When a CdMgS₂(112̄0) slab (P3m1) (4.1 Å film) is calculated with PET-OMAD-S (machine-learned potential), the γ_surf is 0.43 J m-2.
When a β-trisilicon tetranitride(0001) slab (4.4 Å film) is calculated with PBE+D3(BJ) (remark: doubtful: it includes the strain energy of another functional's geometry), the γ_surf is 3.13 J m-2. Experimentally, Si3N4 (phase not stated) has a mean surface energy of 1.8 J/m² (clean powder).